{"formula": "CaGa2Cl8", "sg": "C2/m", "xc": "HSE06", "theoretical Eg^dir [eV]": 5.63, "theoretical SOC-corrected band gap [eV]": 5.61}
{"formula": "MgZnAl3", "sg": "P2_1/m", "xc": "r2SCAN", "interband ε2 at 3 eV": 8.3, "interband ε2 at 5 eV": 1.7}
{"formula": "YbAg2Se2", "sg": "P-3m1", "xc": "r2SCAN", "⟨V_Bader⟩(Ag) [Å³]": 20.7, "⟨V_Bader⟩(Yb) [Å³]": 16.8, "⟨V_Bader⟩(Se) [Å³]": 28.1}
{"formula": "Ni2InGe", "sg": "P21/m", "xc": "r2SCAN", "average Ni Bader charge [e]": -0.31, "average In Bader charge [e]": 0.48, "average Ge Bader charge [e]": 0.14}
{"formula": "Li2AgPS4", "sg": "Pmn2_1", "xc": "r2SCAN", "formation enthalpy [eV per atom]": -0.8}
{"formula": "SrMg4In8", "sg": "I4/mmm", "xc": "r2SCAN", "mean imaginary part of the interband dielectric function from 800 to 2500 nm": 61}
{"formula": "AgIn2PSe2", "sg": "I-4m2", "xc": "r2SCAN+rVV10", "B0 [GPa]": 59}
{"formula": "Y3Pt3Ga8", "sg": "C2/m", "xc": "r2SCAN", "R at λ = 450 nm [%]": 54, "R at λ = 550 nm [%]": 57, "R at λ = 633 nm [%]": 59, "R at λ = 650 nm [%]": 59}